| Crystal | Symmetry | Case | Functional | Result |
|---|---|---|---|---|
| RbAl(SeO₄)₂ | P1̄, No. 2 | - | r2SCAN | magnetic moment per atom 0.00 μB/atom |
| Th₃Co₂Ga₄Ge₃ | Cmmm, No. 65 | - | r2SCAN | volume 19.5 Å^3/atom |
| TiVAl₆ | P4/mmm, No. 123 | - | r2SCAN | ρ_calc 3.60 g/cm^3; decomposition energy ΔEd (compound minus competing phases) 8 meV atom⁻¹; cohesive energy Ec 4.24 eV/atom; DOS at the Fermi level 0.32 per eV per atom |
| YPS | P21/m | no spin | r2SCAN | theoretical band gap 0.00 eV |